First-principles data

Crystal & Symmetry & Case & Method & Remark & Result \\
\hline
zinc-blende ZnS(110), with one H2S for each top Zn, a third of them split into SH and H & - & Si atom (in C3H9Si; bonded to 3 C, and to S of the surface) of the adsorbed product of the step S-H* + SiMe3(NMe2) → S-SiMe3* + HNMe2, at a coverage of 0.82/nm² & r²SCAN ΔSCF on r²SCAN+rVV10 geometries & its lab check passed, but had no case like this; the surface is metastable, as it has a lower form; the product may have lower forms & Si 2p3/2 binding energy (referenced to the vacuum level of the adsorbate-free surface, calibrated to one measured line) 105.89 eV \\
the gas-phase dissociation InH(OiPr)⁺ → In(OiPr) + H⁺ & - & - & ωB97M-V//ωB97X-D3(BJ) & not checked against measurements & 0 K dissociation energy 7.66 eV \\
tetragonal Ru$_2$Al$_3$ & I4/mmm & r2SCAN-relaxed structure & LAK + Boltzmann transport with a constant mean free path & the same calculation in r2SCAN missed its lab check; so anisotropic that a polycrystal's value can lie far from the mean & apparent carrier concentration from the magnitude of the mean Hall coefficient at 295 K 1.97 ×10²² cm⁻³; Hall mobility at 295 K normalized to a 1 nm mean free path 1.86 cm² V⁻¹ s⁻¹ \\
wz-AlN & - & (0001) film, +3% biaxial strain, single-domain & DFT-r2SCAN & not checked against measurements & effective d$_{33}$ of a film clamped by its substrate, along the film normal 7.08 pm/V \\
bare W(110) versus amorphous Si$_3$N$_4$ with 4.3 NH$_2$ and 4.3 NH per nm² & - & initial uptake of Hf(NO3)4 after the inhibitor (dimethylamino)trimethylsilane (100 Pa; a layer with a one-molecule gap in each cell wherever it stays), precursor supplied at 10 Pa & transition-state theory on r²SCAN+rVV10 (no better than guessing on published processes) & this method missed its lab check on sticking probabilities; first steps on ideal surfaces, not a film's selectivity; one patch of a glass that a learned potential made; the slab has a lower form; this approach missed its lab check on selectivity; uptake on Si3N4 may be too high; uptake on W(110) may be too high & decadic logarithm of the uptake rate ratio r(W(110))/r(Si$_3$N$_4$) at 150 °C 0.0; decadic logarithm of the uptake rate ratio r(W(110))/r(Si$_3$N$_4$) at 250 °C 0.7; decadic logarithm of the uptake rate ratio r(W(110))/r(Si$_3$N$_4$) at 350 °C 1.7 \\
hydrogen impurity at the (11$\bar{2}$4)[1$\bar{1}$00] symmetric tilt boundary in hexagonal close-packed ruthenium & - & one solute per 0.65 nm² of boundary area & RPBE & the same calculation in r2SCAN missed its lab check & impurity segregation energy at the preferred site with respect to an interstitial position in bulk Ru (negative = exothermic) -0.36 eV \\
isolated He⁰–Li⁰ atom pair & - & lowest state found, positive when the dipole vector (− to +) points toward Li & scalar-relativistic r²SCAN & - & dipole at 0.6 Å internuclear separation -1.71 D; dipole at 0.7 Å internuclear separation -2.13 D; dipole at 0.8 Å internuclear separation -2.48 D; dipole at 0.9 Å internuclear separation -2.77 D; dipole at 1 Å internuclear separation -3.00 D; dipole at 1.1 Å internuclear separation -3.17 D \\
bare InAs film surface, (110) orientation & - & reaction MoO2Cl2 → MoO2Cl* + Cl* (dissociative adsorption), periodic surface cell, 1.57 nm² & transition-state theory on r²SCAN+rVV10 & this method missed its lab check on barriers & log k (base 10, s⁻¹) referenced to the adsorbed state, T = 100 °C 10.2; log k (base 10, s⁻¹) referenced to the adsorbed state, T = 200 °C 10.7; log k (base 10, s⁻¹) referenced to the adsorbed state, T = 300 °C 11.0; log k (base 10, s⁻¹) referenced to the adsorbed state, T = 400 °C 11.2 \\
aqueous half-reaction [MoCl4(H2O)2] + e⁻ ⇌ [MoCl4(H2O)2]⁻ & - & - & r²SCAN-D4/SMD//B3LYP-D4 with 12 explicit outer waters & the method's mean absolute error on like measurements is 0.30 V & E° vs SHE 0.37 V \\
gaseous MoBr5 & - & name: molybdenum pentabromide & ωB97X-D3(BJ) & - & shortest center-to-ligand Mo-Br distance 2.305 angstrom; largest Mo–Br separation between centre and ligand 2.403 angstrom; smallest ∠(Br–Mo–Br) 85 degrees; θ$_{max}$(Br–Mo–Br) 148 degrees \\
amorphous TaN with one added Zn atom & - & atom relaxed after insertion at the largest voids, unweighted mean over sites & RPBE on r²SCAN geometries & the same calculation in r2SCAN missed its lab check; a learned potential made the glass; the glass settled further at some sites; single hops understate the barrier to diffusion & lowest single-hop migration barrier 1.26 eV; E$_{sol}$ at the saddle point of the easiest hop, referenced to bulk Zn 2.71 eV \\
the aqueous oxidation of the Si-Ge bond of Si(GeH3)2(OH)-GeH3 (a cluster model of SiGe) by peracetic acid & - & 3 further explicit waters, etchant at 1 mol/L, multistep oxidation & PBE0-D3(BJ)/SMD//B3LYP-D4 & this method missed its lab check; ωB97M-V's barriers for Ge and SiGe are far above those from measured etch rates & ΔG‡ at 25 °C (maximum rise in G from the reactants or any prior minimum) 78.7 kJ/mol; decadic logarithm of the Eyring–Polanyi rate per bond in s⁻¹ at 25 °C with etchant at 1 mol dm⁻³ -1.0 \\